Relaxed structures from a DFT study of an ordered monolayer of the phosphonic acid C18H39O3P (R-PO(OH)2 → RPO3* + H2, R = octadecyl) on bare Co(0001)

They can include metastable forms, forms that only their symmetry keeps from distorting, and reference structures, such as a clean host or a free molecule. Many lattices were held, and may come from another functional. Learned potentials proposed many of the starting structures, and made any amorphous part.

A slab (18 C, 16 Co, 37 H, 3 O and 1 P atoms, net moment 27 μB), relaxed in rev-vdW-DF2 with the first 8 atoms held:
75
Lattice="2.4633 4.2666 0 -4.9267 0 0 0 0 54" pbc="T T F"
Co -2.463 1.422 1
Co 0 1.422 1
Co -1.232 3.555 1
Co 1.232 3.555 1
Co -3.695 0.711 3.001
Co -1.232 0.711 3.001
Co -2.463 2.844 3.001
Co 0 2.844 3.001
Co -2.433 1.435 5.007
Co 0 1.427 4.999
Co -1.248 3.542 5.021
Co 1.234 3.53 5.065
Co -3.621 0.736 6.84
Co -1.198 0.68 6.943
Co -0.079 2.839 6.981
Co -2.507 2.876 7.269
O -0.389 0.123 8.743
O -3.085 1.401 8.658
O -0.337 2.678 8.994
P 0.4 1.364 9.298
H -2.457 2.294 11.029
H -3.802 0.101 11.12
C -4.261 1.105 11.056
H -0.314 1.056 11.564
C -3.34 2.159 11.68
H 1.071 3.137 11.701
H -2.399 0.77 13.038
C -2.894 1.761 13.087
H -1.064 2.913 13.08
H -3.78 1.619 13.736
C -1.942 2.759 13.738
H -2.436 3.748 13.815
H -0.968 1.329 15.034
C -1.463 2.317 15.12
H 0.365 3.472 15.121
H -2.339 2.155 15.778
C -0.506 3.302 15.783
H -3.466 0.021 15.883
H 0.482 1.855 17.051
C -0.018 2.838 17.154
H 1.807 4 17.167
H -0.889 2.662 17.814
C 0.937 3.82 17.828
H -2.027 0.535 17.938
H -2.997 2.364 19.084
H -4.138 0.242 19.215
C 1.428 3.346 19.195
C -0.082 0.058 19.875
H 0.558 3.163 19.855
H -0.584 1.039 19.988
H -1.554 2.864 21.126
C -2.056 3.845 21.24
H -2.694 0.74 21.271
C -3.567 0.555 21.926
H 2 3.659 21.898
H 0.858 1.536 22.04
H -0.12 3.355 23.177
C -3.084 0.07 23.292
H -1.255 1.227 23.34
H -1.496 4.15 23.945
C -2.134 1.041 23.988
H -2.634 2.023 24.103
H 1.302 3.835 25.239
C -1.665 0.548 25.356
H 0.163 1.706 25.437
H -2.547 0.356 25.996
C -0.725 1.516 26.071
H -1.227 2.497 26.183
H -4.688 0.044 27.325
C -0.273 1.018 27.444
H -3.374 2.205 27.571
H -1.162 0.817 28.068
C 0.649 1.997 28.167
H 0.142 2.961 28.341
H -3.955 1.607 29.145

A slab (18 C, 16 Co, 37 H, 3 O and 1 P atoms, net moment 27.2 μB), relaxed in rev-vdW-DF2 with the first 8 atoms held:
75
Lattice="2.4633 4.2666 0 -4.9267 0 0 0 0 54" pbc="T T F"
Co -2.463 1.422 1
Co 0 1.422 1
Co -1.232 3.555 1
Co 1.232 3.555 1
Co -3.695 0.711 3.001
Co -1.232 0.711 3.001
Co -2.463 2.844 3.001
Co 0 2.844 3.001
Co -2.433 1.44 5.027
Co -0.002 1.39 5.035
Co -1.229 3.557 4.987
Co 1.203 3.574 5.027
Co -3.581 0.73 6.904
Co -0.038 2.753 6.916
Co -2.518 2.932 6.899
Co -1.224 0.719 7.531
O -2.925 0.568 8.835
O -2.702 3.585 8.802
O -0.503 2.27 8.881
P -1.23 3.571 9.33
H -3.14 2.463 11.118
C -1.344 3.665 11.123
H -4.224 0.404 11.313
H -0.323 3.652 11.545
H -1.723 1.619 11.748
C -2.244 2.595 11.751
H 1.772 3.972 13.139
H 0.438 1.829 13.199
C -2.66 2.981 13.172
C -3.601 1.985 13.843
H -1.76 3.119 13.803
H -3.107 0.996 13.921
H 0.372 3.427 15.14
C 0.865 2.439 15.228
H -0.965 1.286 15.256
C -0.089 1.462 15.911
H -3.178 2.603 15.876
H -4.519 0.477 16.018
H -1.066 2.925 17.17
H -2.395 0.784 17.311
C -0.568 1.942 17.28
H 0.307 2.122 17.934
C -1.523 0.969 17.967
H 1.44 4.253 18.084
H -2.507 2.439 19.214
C -2.008 1.456 19.331
H -3.835 0.299 19.365
C -2.963 0.485 20.021
H -1.135 1.641 19.988
H 0 3.77 20.14
H 0.98 1.958 21.264
C -3.448 0.976 21.384
H 2.114 4.087 21.424
H -2.575 1.163 22.039
C -4.402 0.007 22.077
H -1.439 3.292 22.196
H -0.452 1.483 23.322
C 0.046 0.501 23.441
H 0.678 3.615 23.499
H -4.004 0.689 24.091
C 1.559 3.801 24.143
H -2.869 2.819 24.26
H -1.871 1.013 25.392
C -1.368 0.033 25.511
H -0.734 3.145 25.602
H -0.484 0.227 26.148
C 0.157 3.335 26.232
H 0.658 2.353 26.344
H -3.265 0.542 27.487
C -0.288 3.836 27.605
H -2.113 2.649 27.746
H 0.604 4.04 28.224
C -1.204 2.857 28.335
H -0.696 1.894 28.508
H -1.521 3.249 29.315

A slab (18 C, 16 Co, 37 H, 3 O and 1 P atoms, net moment 27.1 μB), relaxed in rev-vdW-DF2 with the first 8 atoms held:
75
Lattice="2.4633 4.2666 0 -4.9267 0 0 0 0 54" pbc="T T F"
Co -2.463 1.422 1
Co 0 1.422 1
Co -1.232 3.555 1
Co 1.232 3.555 1
Co -3.695 0.711 3.001
Co -1.232 0.711 3.001
Co -2.463 2.844 3.001
Co 0 2.844 3.001
Co -2.497 1.44 5.04
Co 0 1.388 5.036
Co -1.204 3.577 5.04
Co 1.232 3.557 4.964
Co -1.335 0.685 6.903
Co 0.075 2.772 6.899
Co -2.436 2.951 6.914
Co -3.695 0.706 7.52
O -1.984 0.861 8.824
O 0.249 2.12 8.805
O -1.958 3.423 8.865
P -1.225 2.128 9.328
C -1.134 2.069 11.138
H 1.353 4.169 11.111
H -0.085 2.31 11.379
H -1.755 2.883 11.548
H -2.617 0.595 11.709
C -1.518 0.712 11.743
C -1.003 0.571 13.176
H 0.102 0.657 13.165
H 1.389 2.675 13.218
H -1.361 1.42 13.791
H -0.032 3.456 13.92
C 1.072 3.526 13.853
H -2.141 3.429 15.166
C 1.683 3.366 15.245
H -3.335 1.205 15.289
C -3.622 2.058 15.935
H 1.379 4.219 15.882
H 0.202 2 16.035
H -1.876 1.946 17.207
C -2.978 1.89 17.31
H -0.61 3.995 17.354
C -3.351 0.582 18.004
H -3.261 2.742 17.957
H -4.452 0.527 18.114
H -1.594 0.465 19.262
C -2.695 0.411 19.373
H -0.329 2.516 19.419
H -2.971 1.264 20.022
C -0.604 3.37 20.069
H -1.705 3.317 20.183
H 1.157 3.254 21.322
C 0.056 3.2 21.436
H -0.039 1.039 21.486
C -0.314 1.894 22.134
H -0.219 4.054 22.085
H -1.415 1.84 22.25
H -3.479 1.783 23.386
C 0.347 1.728 23.502
H -2.208 3.833 23.565
H 0.072 2.585 24.148
C -0.021 0.425 24.207
H -1.122 0.371 24.322
H -3.186 0.322 25.459
C -4.287 0.272 25.576
H -1.917 2.377 25.666
H 0.367 1.136 26.212
C -2.195 3.245 26.297
H 1.631 3.192 26.408
H -0.441 3.145 27.554
C -1.54 3.106 27.671
H -1.663 0.932 27.806
H -1.808 3.98 28.291
C -1.933 1.822 28.398
H -3.022 1.784 28.57
H -1.436 1.739 29.377

A slab (18 C, 20 Co, 37 H, 3 O and 1 P atoms, net moment 33.1 μB), relaxed in rev-vdW-DF2 with the first 10 atoms held:
79
Lattice="-6.1583 -2.1333 0 0 -4.2666 0 0 0 54" pbc="T T F"
Co -3.695 -4.978 1
Co -4.927 -2.844 1
Co -2.463 -2.844 1
Co 0 -2.844 1
Co -1.232 -0.711 1
Co -4.927 -5.689 3.001
Co -3.695 -3.555 3.001
Co -1.232 -3.555 3.001
Co -2.463 -1.422 3.001
Co 0 -1.422 3.001
Co -6.145 -4.974 5.017
Co -3.702 -4.968 5.027
Co -2.472 -2.851 5.027
Co -1.224 -0.718 5.016
Co -4.922 -2.85 5.077
Co -1.225 -3.563 6.925
Co -2.471 -1.426 6.929
Co -4.927 -5.663 7.002
Co -3.647 -3.558 7.048
Co -0.051 -1.431 6.996
O -4.975 -5.674 8.902
O -0.15 -1.376 8.899
O -3.635 -3.503 8.98
P -4.984 -2.862 9.425
H -0.532 -3.44 11.046
C -5.128 -2.804 11.221
H -1.128 -0.813 11.272
C -0.347 -4.374 11.611
H -4.968 -3.818 11.628
H -4.305 -2.165 11.592
H -2.077 -2.644 12.839
H -2.66 -4.292 13.1
C -0.507 -4.104 13.106
H -5.896 -5.513 13.443
C -1.898 -3.56 13.436
H -0.324 -0.766 13.682
H -3.697 -1.809 14.611
H -4.264 -3.46 14.889
C -2.111 -3.248 14.916
C -3.511 -2.717 15.219
H -1.358 -2.507 15.25
H -1.926 -4.159 15.518
H -5.336 -5.233 16.376
H -5.888 -2.621 16.661
C -3.738 -2.39 16.695
C -5.143 -1.869 16.989
H -2.992 -1.639 17.024
H -3.546 -3.294 17.306
H -0.822 -2.258 18.141
H -1.364 -3.914 18.436
C -5.373 -5.804 18.463
H -4.631 -5.048 18.789
C -0.622 -3.156 18.758
H -5.175 -2.438 19.077
H -2.464 -1.414 19.914
H -2.997 -3.072 20.218
C -0.848 -2.819 20.231
C -2.256 -2.31 20.532
H -0.108 -2.059 20.551
H -0.643 -3.716 20.849
H -4.093 -4.832 21.705
H -4.622 -2.224 22.013
C -2.472 -1.97 22.006
C -3.878 -1.461 22.321
H -1.73 -1.207 22.317
H -2.26 -2.864 22.623
H -5.701 -3.983 23.528
C -4.078 -5.391 23.798
H -0.069 -3.51 23.829
C -5.479 -4.884 24.133
H -3.332 -4.629 24.101
H -3.857 -2.022 24.409
H -1.146 -1.005 25.367
C -5.663 -4.557 25.615
H -1.671 -2.671 25.693
H -4.912 -3.802 25.915
C -0.908 -1.915 25.944
H -5.444 -5.459 26.216
H -1.017 -1.673 27.012

A slab (18 C, 20 Co, 37 H, 3 O and 1 P atoms, net moment 33.2 μB), relaxed in rev-vdW-DF2 with the first 10 atoms held:
79
Lattice="-6.1583 -2.1333 0 0 -4.2666 0 0 0 54" pbc="T T F"
Co -3.695 -4.978 1
Co -4.927 -2.844 1
Co -2.463 -2.844 1
Co 0 -2.844 1
Co -1.232 -0.711 1
Co -4.927 -5.689 3.001
Co -3.695 -3.555 3.001
Co -1.232 -3.555 3.001
Co -2.463 -1.422 3.001
Co 0 -1.422 3.001
Co -3.701 -4.967 4.997
Co -4.919 -2.858 5.011
Co -0.012 -2.839 5.048
Co -1.203 -0.694 5.047
Co -2.452 -2.86 5.05
Co -4.932 -5.73 6.907
Co -2.517 -1.39 6.869
Co -6.121 -3.564 7.017
Co -3.724 -3.571 7.027
Co -1.221 -3.505 7.167
O -2.433 -4.464 8.478
O -0.792 -2.088 8.647
P -1.827 -1.249 9.573
H -0.149 -3.908 10.09
O -2.89 -2.073 10.198
C -0.768 -0.326 10.695
H -5.386 -3.972 10.878
H -1.445 -3.972 11.309
C -6.026 -3.366 11.545
H -4.576 -1.807 11.851
H -0.483 -1.934 12.137
H -3.553 -4.017 12.48
C -5.123 -2.542 12.464
H -5.742 -6.239 13.184
C -4.107 -3.4 13.213
H -2.569 -1.894 13.337
H -4.63 -4.113 13.88
C -3.112 -2.572 14.023
H -1.584 -4.101 14.11
H -3.66 -1.914 14.725
C -2.111 -3.419 14.805
H -0.532 -1.943 14.875
H -2.657 -4.078 15.507
C -1.087 -2.592 15.58
H -5.723 -1.991 15.692
H -1.617 -1.903 16.266
C -0.097 -3.438 16.378
H -4.691 -4.08 16.458
H -0.653 -4.09 17.079
C -5.237 -4.742 17.157
H -3.692 -1.987 17.243
C -4.234 -5.587 17.941
H -5.77 -4.066 17.853
H -2.69 -4.077 18.047
H -4.78 -1.993 18.631
C -3.228 -4.757 18.735
H -1.672 -1.991 18.803
H -3.771 -4.098 19.44
C -2.216 -1.333 19.508
H -0.665 -4.096 19.612
H -2.753 -2.014 20.195
C -1.211 -0.5 20.302
H -5.834 -4.154 20.404
H -1.757 -4.099 20.996
C -0.21 -1.34 21.094
H -4.788 -2 21.16
H -0.757 -1.996 21.797
C -5.352 -2.637 21.869
H -3.842 -4.178 22.029
H -5.887 -6.204 22.538
C -4.371 -3.468 22.693
H -2.807 -1.984 22.72
H -4.934 -4.092 23.414
C -3.346 -2.62 23.446
H -1.785 -4.14 23.612
H -3.879 -1.922 24.117
C -2.338 -3.435 24.255
H -1.6 -2.782 24.749
H -2.839 -4.027 25.038

A slab (18 C, 20 Co, 37 H, 3 O and 1 P atoms, net moment 33.1 μB), relaxed in rev-vdW-DF2 with the first 10 atoms held:
79
Lattice="-6.1583 -2.1333 0 0 -4.2666 0 0 0 54" pbc="T T F"
Co -3.695 -4.978 1
Co -4.927 -2.844 1
Co -2.463 -2.844 1
Co 0 -2.844 1
Co -1.232 -0.711 1
Co -4.927 -5.689 3.001
Co -3.695 -3.555 3.001
Co -1.232 -3.555 3.001
Co -2.463 -1.422 3.001
Co 0 -1.422 3.001
Co -6.15 -4.984 5.011
Co -4.908 -2.844 5.025
Co -2.474 -2.838 5.042
Co -1.24 -0.719 5.027
Co -3.685 -4.985 5.054
Co -6.152 -3.554 6.925
Co -1.236 -3.551 6.93
Co -4.975 -5.687 6.972
Co -3.694 -3.581 7.015
Co -2.413 -1.419 7.049
O -5.098 -5.724 8.861
O -3.772 -3.558 8.923
O -2.423 -1.468 8.978
P -3.78 -2.096 9.419
H -6.114 -6.23 11.059
C -3.962 -2.068 11.212
H -5.503 -3.601 11.253
H -3.798 -5.295 11.547
C -5.364 -2.562 11.606
H -3.159 -2.686 11.653
H -1.622 -4.451 12.792
C -5.651 -2.473 13.103
H -1.07 -1.824 13.143
H -5.49 -5.7 13.449
C -0.925 -0.764 13.43
H -4.935 -3.097 13.674
H -3.431 -4.691 14.506
C -1.311 -0.569 14.895
H -2.894 -2.046 14.955
H -1.163 -3.773 15.172
C -2.753 -0.972 15.192
H -0.623 -1.147 15.544
H -5.294 -4.849 16.204
C -3.18 -4.972 16.634
H -4.758 -2.186 16.71
C -4.626 -5.372 16.917
H -3.045 -3.897 16.862
H -2.506 -1.246 17.327
H -1.029 -2.819 17.895
C -5.076 -5.067 18.344
H -0.494 -4.415 18.425
H -4.947 -3.986 18.547
C -0.366 -3.332 18.619
H -4.41 -5.586 19.061
H -2.937 -2.896 19.595
C -0.824 -3.011 20.04
H -2.4 -4.492 20.126
H -0.696 -1.928 20.232
C -2.272 -3.408 20.318
H -0.16 -3.522 20.766
H -4.842 -2.966 21.324
C -2.722 -3.087 21.742
H -4.3 -4.566 21.834
H -2.592 -2.004 21.933
C -4.167 -3.484 22.033
H -2.051 -3.598 22.461
H -0.564 -0.896 23.097
C -4.595 -3.175 23.467
H -0.025 -2.51 23.564
H -4.457 -2.094 23.665
C -6.036 -3.567 23.781
H -3.916 -3.695 24.17
H -2.422 -0.99 24.865
C -0.278 -1.148 25.229
H -1.896 -2.604 25.381
H -0.117 -0.074 25.443
C -1.727 -1.526 25.533
H -5.755 -3.829 25.907
H -2.005 -1.284 26.571

A slab (18 C, 24 Co, 37 H, 3 O and 1 P atoms, net moment 39.9 μB), relaxed in rev-vdW-DF2 with the first 12 atoms held:
83
Lattice="-1.2317 6.3999 0 -4.9267 0 0 0 0 54" pbc="T T F"
Co -4.927 1.422 1
Co -2.463 1.422 1
Co -3.695 3.555 1
Co -1.232 3.555 1
Co -4.927 5.689 1
Co -2.463 5.689 1
Co -3.695 0.711 3.001
Co -1.232 0.711 3.001
Co -4.927 2.844 3.001
Co -2.463 2.844 3.001
Co -3.695 4.978 3.001
Co -1.232 4.978 3.001
Co -4.911 1.44 5.049
Co -2.452 1.432 4.991
Co -3.705 3.544 5.049
Co -4.937 5.694 5.034
Co -2.456 5.676 5.017
Co -1.211 3.563 5.069
Co -3.611 0.728 6.943
Co -1.226 0.68 6.904
Co -3.726 4.941 6.939
Co -2.466 2.849 6.957
Co -1.255 5.012 7.043
Co -4.971 2.854 7.115
O -1.98 6.122 8.63
O -3.383 0.785 8.9
O -0.53 2.284 8.995
P -4.861 0.893 9.345
H -5.027 5.149 10.508
C -4.925 0.522 11.103
H -1.613 4.788 11.33
C -5.674 5.473 11.344
H -1.022 0.698 11.476
H -4.261 1.251 11.599
H -3.806 3.594 11.905
C -4.878 5.315 12.638
H -4.025 6.022 12.621
C -4.345 3.897 12.825
H -5.195 3.194 12.927
H -2.348 2.024 13.291
H -5.493 5.606 13.512
H -2.565 4.457 13.916
C -3.413 3.755 14.027
C -2.876 2.339 14.214
H -3.722 1.634 14.333
H -0.892 0.451 14.677
H -3.944 4.068 14.948
H -1.077 2.895 15.282
C -1.93 2.201 15.406
C -1.408 0.78 15.601
H -2.262 0.088 15.73
H -5.589 5.279 16.072
H -2.451 2.528 16.327
H -4.525 1.329 16.656
C -0.457 0.643 16.789
C -1.175 5.62 16.994
H -2.033 4.934 17.131
H -4.124 3.719 17.476
H -0.971 0.982 17.71
H -4.289 6.173 18.042
C -5.149 5.488 18.181
C -4.636 4.066 18.396
H -5.495 3.382 18.536
H -2.647 2.172 18.897
H -5.66 5.835 19.101
H -2.826 4.627 19.441
C -3.684 3.942 19.584
C -3.169 2.523 19.81
H -4.027 1.836 19.946
H -1.19 0.63 20.347
H -4.197 4.294 20.501
H -1.368 3.092 20.866
C -2.229 2.409 21.009
C -1.716 0.992 21.253
H -2.574 0.308 21.395
H -5.911 5.473 21.808
H -2.751 2.771 21.917
H -4.845 1.563 22.309
C -0.779 0.885 22.457
C -1.512 5.86 22.696
H -2.352 5.176 22.901
H -1.304 1.252 23.358
H -5.744 5.807 23.549

A slab (18 C, 24 Co, 37 H, 3 O and 1 P atoms, net moment 40.1 μB), relaxed in rev-vdW-DF2 with the first 12 atoms held:
83
Lattice="-1.2317 6.3999 0 -4.9267 0 0 0 0 54" pbc="T T F"
Co -4.927 1.422 1
Co -2.463 1.422 1
Co -3.695 3.555 1
Co -1.232 3.555 1
Co -4.927 5.689 1
Co -2.463 5.689 1
Co -3.695 0.711 3.001
Co -1.232 0.711 3.001
Co -4.927 2.844 3.001
Co -2.463 2.844 3.001
Co -3.695 4.978 3.001
Co -1.232 4.978 3.001
Co -2.458 1.412 5.008
Co -3.705 3.568 5.007
Co -1.209 3.566 5.032
Co -4.925 5.697 5.046
Co -2.452 5.7 5.048
Co -4.923 1.429 5.06
Co -2.485 2.856 6.869
Co -3.696 0.701 6.993
Co -1.226 0.726 7.009
Co -4.905 2.861 7.016
Co -3.697 4.969 6.973
Co -1.244 5.013 7.016
O -2.234 1.552 8.614
O -2.27 4.136 8.603
O -5.023 2.874 9.078
P -1.614 2.856 9.283
H -3.183 2.463 10.951
C -2.152 2.857 10.997
H -2.665 4.955 11.027
H -5.073 4.901 11.081
H -1.531 2.126 11.542
C -2.13 4.233 11.67
C -5.667 4.768 12.005
H -4.967 0.457 12.115
H -2.487 0.349 12.5
H -5.125 4.017 12.615
H -2.713 4.158 12.604
C -5.757 6.085 12.777
C -3.201 0.2 13.329
H -3.84 2.26 13.479
H -1.541 5.96 13.617
H -1.35 2.249 13.836
H -3.982 5.827 13.983
C -3.359 1.496 14.122
C -2.049 2.054 14.671
H -2.758 4.088 14.877
H -4.063 1.327 14.96
H -5.177 4.119 15.115
H -1.557 1.285 15.298
C -2.227 3.332 15.489
C -0.91 3.924 15.982
H -1.608 5.961 16.165
H -2.888 3.129 16.353
H -4.03 5.996 16.428
H -5.306 3.173 16.6
C -1.085 5.208 16.788
C -4.696 5.795 17.289
H -4.16 1.432 17.487
H -1.753 5.015 17.649
H -1.657 1.459 17.77
H -4.17 5.038 17.904
C -3.642 0.673 18.106
C -2.33 1.255 18.624
H -3.04 3.287 18.835
H -4.318 0.471 18.959
H -5.464 3.334 19.097
H -1.812 0.495 19.24
C -2.513 2.528 19.447
C -1.2 3.116 19.956
H -1.926 5.139 20.201
H -3.178 2.318 20.305
H -4.347 5.199 20.398
H -0.671 2.353 20.559
C -1.377 4.381 20.794
C -4.984 4.981 21.274
H -4.486 0.617 21.536
H -2.02 4.158 21.667
H -4.436 4.224 21.865
C -5.168 6.248 22.106
H -2.969 0.283 22.407
H -5.745 6.043 23.023

A slab (18 C, 24 Co, 37 H, 3 O and 1 P atoms, net moment 40.1 μB), relaxed in rev-vdW-DF2 with the first 12 atoms held:
83
Lattice="-1.2317 6.3999 0 -4.9267 0 0 0 0 54" pbc="T T F"
Co -4.927 1.422 1
Co -2.463 1.422 1
Co -3.695 3.555 1
Co -1.232 3.555 1
Co -4.927 5.689 1
Co -2.463 5.689 1
Co -3.695 0.711 3.001
Co -1.232 0.711 3.001
Co -4.927 2.844 3.001
Co -2.463 2.844 3.001
Co -3.695 4.978 3.001
Co -1.232 4.978 3.001
Co -4.909 1.434 5.041
Co -2.464 1.431 5.005
Co -3.698 3.56 5.046
Co -4.927 5.694 5.048
Co -2.459 5.685 5.02
Co -1.217 3.566 5.05
Co -1.243 0.728 6.914
Co -3.655 0.72 6.979
Co -2.474 2.843 6.955
Co -4.949 2.872 7.045
Co -3.703 4.964 6.976
Co -1.234 4.99 7.009
O -2.18 5.854 8.627
O -0.893 2.012 8.736
O -3.656 0.663 8.978
P -0.228 0.701 9.308
H -2.475 1.396 10.78
C -0.484 0.575 11.089
H -1.691 5.889 11.289
H -4.521 1.006 11.575
C -1.777 1.229 11.616
H -1 3.252 11.684
H -3.438 3.494 11.981
H -2.275 0.525 12.305
C -1.531 2.546 12.353
C -2.831 3.175 12.851
H -0.855 2.366 13.212
H -2.025 5.138 13.315
H -3.428 2.4 13.372
H -4.561 5.251 13.377
C -2.64 4.358 13.801
C -3.962 4.967 14.265
H -1.959 0.552 14.659
H -4.479 0.676 14.705
H -2.056 4.03 14.684
H -4.557 4.194 14.789
C -3.798 6.184 15.174
C -3.897 0.396 15.606
H -3.147 2.391 15.981
H -0.741 2.494 16.057
H -3.217 5.898 16.073
H -5.734 6.029 16.126
C -3.742 1.62 16.507
C -5.073 2.222 16.951
H -4.322 4.219 17.317
H -3.149 1.345 17.402
H -1.915 4.327 17.409
H -0.739 1.452 17.481
C -4.914 3.449 17.848
C -1.315 4.054 18.299
H -4.316 3.175 18.74
H -5.485 6.05 18.655
H -1.906 3.286 18.834
H -3.068 6.186 18.789
C -1.144 5.28 19.194
C -2.463 5.888 19.668
H -0.439 1.462 20.056
H -5.46 5.006 20.076
H -2.968 1.593 20.202
H -3.055 5.117 20.193
C -1.037 0.695 20.586
C -2.34 1.323 21.074
H -1.54 3.307 21.361
H -0.429 0.391 21.46
H -2.922 0.573 21.643
H -4.07 3.473 21.589
C -2.119 2.564 21.94
C -3.416 3.201 22.433
H -1.486 2.295 22.804
H -3.223 4.115 23.017
H -3.981 2.505 23.074
